1. a free-standing (101) film of 12 cation layers cut from monoclinic (P21/c) ZrO2, bare: r2SCAN+rVV10 (remark: this method missed its lab check) surface relaxation of the metal-layer spacing d_1,2 compared with the bulk crystal (first layer outermost, mean of both surfaces) -25.3 %, surface relaxation of the metal-layer spacing d_2,3 compared with the bulk crystal (first layer outermost, mean of both surfaces) 16.1 %, surface relaxation of the metal-layer spacing d_3,4 compared with the bulk crystal (first layer outermost, mean of both surfaces) -3.4 %, surface relaxation of the metal-layer spacing d_4,5 compared with the bulk crystal (first layer outermost, mean of both surfaces) 1.7 %, surface relaxation of the metal-layer spacing d_5,6 compared with the bulk crystal (first layer outermost, mean of both surfaces) -0.2 %, surface relaxation of the metal-layer spacing d_6,7 compared with the bulk crystal (first layer outermost, mean of both surfaces) 0.7 %
2. a free-standing (110) film of 7 cation layers cut from rock salt (Fm-3m) ZnO, bare: r2SCAN+rVV10 (remark: this method missed its lab check; it may have no barrier to the lower form; only metastable) surface relaxation of the metal-layer spacing d_1,2 compared with the bulk crystal (first layer outermost, mean of both surfaces) -13.9 %, surface relaxation of the metal-layer spacing d_2,3 compared with the bulk crystal (first layer outermost, mean of both surfaces) 7.8 %, surface relaxation of the metal-layer spacing d_3,4 compared with the bulk crystal (first layer outermost, mean of both surfaces) -1.8 %